Calculations on Bi₂SrO₆ in P6₃/mcm, hexagonal with DFT (r2SCAN) yield a calculated direct band gap of 1.903 eV.
Calculations on a neutral missing Ga atom in Ga₂AgAu₅ in I4/mcm, tetragonal (32-atom host supercell) with DFT (PBEsol) yield a DOS near EF (about ±0.4 eV) of 0.261 states/eV per atom.
With hybrid DFT (HSE06), we obtain for a (100) slab of RuSrSi₃ in I4mm, tetragonal (6.3 Å thick film) (remark: doubtful: it includes the strain energy of another functional's geometry) a surface energy of 1.1 J/m^2.
Calculations on B incorporated on the C sublattice (site 2 of 3) in NbSi₄C₅ in I4̄m2, tetragonal (1 out of 25) with DFT (r2SCAN) yield a substitution energy E_sub of 1.4 eV.
With DFT (LDA), we obtain for Ir substituting for Al in zinc-blende AlP in F-43m (1 in 27) (remark: doubtful) a total magnetic moment per cell of 0.184 Bohr magnetons and a maximum site-projected spin moment of 0.066 Bohr magnetons.
With hybrid DFT (HSE06), we obtain for the (11-20) surface of CsTlTe in P3m1 (12.4 Å film) an ionization potential (IP) of 3.9 eV.
With PET-OMat-S (machine-learned potential), we obtain for a neutral Zr antisite on the Al site in Al₃NiRhIrZr₃ in P3, trigonal (27-atom supercell, referenced to the pure elements) a defect formation enthalpy ΔHf of 1.3 eV.
With PET-OMat-S (machine-learned potential), we obtain for CuPtCe₂Mg₄ in Amm2, orthorhombic a formation energy of -0.4 eV atom⁻¹.
Calculations on SrSm2Al2O7 in I4/mmm with vdW-DF2 yield a maximum site-projected spin moment of 4.995 Bohr magnetons.
With HSEsol+SOC, we obtain for Co₂ZrMg in Fm3̄m, cubic a DOS near EF (about ±0.2 eV) of 0.129 states/eV per atom.
Calculations on a neutral F interstitial in La2H2Cl3I in P3m1 (32-atom cell) with r2SCAN+rVV10 yield a calculated HOMO-LUMO energy gap ΔEHL of 0.000 eV.
Calculations on Co incorporated on the Pd sublattice in PdBa₄P₂ in I4̄2d, tetragonal (1 out of 4) with DFT (PBEsol) (remark: doubtful) yield a substitution energy E_sub of 3.0 eV.
With DFT (r2SCAN), we obtain for a (101̄0) surface slab of Ir₃Ti₄ (~13 Å thick) (remark: doubtful: the average over energy may be far from the value at the Fermi level itself, and can even change the other way) a DOS near EF (about ±0.2 eV) of 0.711 states/eV per atom.
Calculations on P incorporated on the Ru sublattice in RuLaBa₂O₆ in P1̄, triclinic (1 out of 4) with DFT (r2SCAN) (remark: not the ground state) yield a total magnetic moment per cell of 9 Bohr magnetons and a maximum site-projected spin moment of 1.805 Bohr magnetons.
Calculations on Ga incorporated on the Ge sublattice in CoMnTiGe in F4̄3m, cubic (1 out of 8) with DFT (r2SCAN) (remark: doubtful) yield a maximum site-projected spin moment of 0.061 Bohr magnetons.
Calculations on a neutral missing As atom (site 3 of 5) in Ga₄In₂PAs₅ in Cm, monoclinic (36-atom host supercell) with hybrid DFT (HSE06) (remark: doubtful) yield a total magnetic moment per cell of 0.500 Bohr magnetons and a maximum site-projected spin moment of 0.063 Bohr magnetons.